We ran r2SCAN meta-GGA on orthorhombic NdPt3Be2 (space group Cmmm) and found that its shear elastic modulus is 50 GPa and its elastic modulus is 136 GPa.
We ran r2SCAN meta-GGA on YHfN2 (space group R-3m) and found that its theoretical density is 9.53 g/cm^3, its signed distance to the hull of all other phases (positive above) is -16 meV atom⁻¹, its energy of cohesion is 7.02 eV atom⁻¹ and its DOS at EF is 0.21 per eV per atom.
We ran HSE06 hybrid DFT on monoclinic K6Li5TlBa5Zn6GeF36 (space group Cm) and found that its computed bandgap is 5.29 eV.
We ran r2SCAN meta-GGA on a (10-10) slab of hexagonal Ti3N (space group P6_3/mmc) and found that its workfunction is 3.94 eV.
When the (011) surface of LiLa2RuO6 (space group P21/c) is calculated with r2SCAN meta-GGA (remark: may be polar), the surface energy σ is 1.12 J m⁻².
We ran r2SCAN meta-GGA on CaY2O4 (space group Fd-3m) and found that its hydrogenic donor ionization energy ED is 100.2 meV, its donor Bohr radius is 5.8 Å and its static dielectric constant for point-charge screening is 12.6.
We ran r²SCAN+U on triclinic Ni8Nb15MoO48 (space group P1) and found that its theoretical density is 5.62 g/cm^3 and its signed distance to the hull of all other phases (positive above) is 3 meV atom⁻¹.
When a neutral Se vacancy in Sr4MgSiTe2Se (space group P4/nmm) (Se-rich) is calculated with r²SCAN+rVV10, the ΔEf is 5.10 eV.
We ran RPBE on a (10-12) slab of hexagonal Mn5Ge3 (slab: large) and found that its RPBE ΔE_ads(*C) is 1.74 eV, its RPBE ΔE_ads(*O) is -0.38 eV and its DFT-RPBE ΔΔE_ads(C − O) is 2.12 eV.
We ran r²SCAN+U on Ce3(PO4)4 (space group P-1) and found that its shear elastic modulus is 43 GPa and its elastic modulus is 111 GPa.
When the (01-18) surface of GaSCl (space group R3m) is calculated with r²SCAN+rVV10 (remark: may be polar), the surface energy σ is 0.49 J m⁻².
We ran r2SCAN meta-GGA on LiMn2Si2Te6 (space group P312) and found that its compression modulus is 41 GPa.
We ran r²SCAN+D4 on hexagonal Sb2Te (space group P-3m1) and found that its heat of formation is -0.06 eV atom⁻¹.
In experiments on Si (Fd-3m), the shear modulus is 64.1 GPa. In experiments on Si (diamond, Fd-3m), the Young's modulus is 160 GPa. When trigonal silicon (Si) (space group P-3m1) is calculated with r2SCAN meta-GGA, the shear elastic modulus is 45 GPa and the elastic modulus is 111 GPa.
We ran r2SCAN meta-GGA on orthorhombic RuSi2 (space group Cmce) and found that its average volume per atom is 13.9 Å3/atom.
We ran r2SCAN meta-GGA on rhombohedral AuPaN2 (space group R-3m) and found that its magnetic moment per atom is 0.00 μ_B/atom.
We ran r2SCAN meta-GGA on ScNbFeAl3 (space group R-3m) and found that its theoretical density is 4.74 g/cm^3, its energy of cohesion is 4.73 eV atom⁻¹ and its DOS at EF is 0.457 per eV per atom.
When triclinic Bi12AuTa3O28 (space group P1) is calculated with HSE06 hybrid DFT, the heat of formation is -1.47 eV atom⁻¹.
We ran r2SCAN meta-GGA on Cu4NiAl3S8 (space group P-4) and found that its computed bandgap is 0.22 eV.
We ran r²SCAN+rVV10 on rhombohedral KYCd2S4 (space group R3m) and found that its average volume per atom is 25.3 Å3/atom.
When Cs3Ir6Ge5Si (space group Imm2) is calculated with r2SCAN meta-GGA, the shear elastic modulus is 28 GPa and the elastic modulus is 70 GPa.
We ran an optimally tuned hybrid (PBE-based, with a spin-orbit correction) on Li2InGaTe4 (space group I-4) and found that its computed difference between the minimum direct gap and the fundamental gap with the optimally tuned hybrid functional is 0.00 eV.
We ran r2SCAN meta-GGA on trigonal Li3Ag2Sc3In2O10 (space group P-3m1) and found that its signed distance to the hull of all other phases (positive above) is 37 meV atom⁻¹.
We ran r2SCAN meta-GGA on tetragonal Nb3O4N2 (space group P4_2/n) and found that its average volume per atom is 11.9 Å3/atom.
When a (111) slab of monoclinic MnSnSi2O6 (space group C2/c) is calculated with r²SCAN+U, the surface energy σ is 0.64 J m⁻².
We ran r²SCAN+rVV10 on hexagonal Ga2Al7As9 (space group P6_3cm) and found that its magnetic moment per atom is 0.00 μ_B/atom.
When PbFCl-type samarium oxychloride is calculated with r2SCAN meta-GGA (remark: 4f levels left out), the computed minimum direct band gap is 5.34 eV.
We ran r2SCAN meta-GGA on monoclinic Li2MgHfO4 (space group P2/c) and found that its magnetic moment per atom is 0.00 μ_B/atom.
We ran r²SCAN+U+rVV10 on rhombohedral Ca3Ni2O6 (space group R-3c) and found that its computed bandgap is 1.68 eV.
When tetragonal Ta6Ni16Ge3As4 (space group I4/mmm) is calculated with r2SCAN meta-GGA, the magnetic moment per atom is 0.00 μ_B/atom.
We ran DD-r²SCANH with spin-orbit coupling on monoclinic Be2Sn3Se3S3Br4 (space group P2/m) and found that its offset of the lowest direct gap above the band gap computed with DD-r²SCANH is 0.18 eV.
We ran r2SCAN meta-GGA on cubic NbIrSi (space group F-43m) and found that its theoretical density is 10.03 g/cm^3, its signed distance to the hull of all other phases (positive above) is 91 meV atom⁻¹ and its energy of cohesion is 6.92 eV atom⁻¹.